Simulation summary

Compound  Case  Theory  Remark  Change in the ferromagnetic slab's spin moment on coating [μB per molecule]
Ni(111) (clean surface)  ordered monolayer of the amine C4H11N (R-NH2 → RNH2*, R = butyl), 3.85 molecules/nm², 1 per cell  rev-vdW-DF2  not checked against measurements; uncertain by about 0.2 μB  -0.2